First-principles data

Ag6CoF12 (P-1) / r2SCAN+U / net spin moment 0.05 μ_B/atom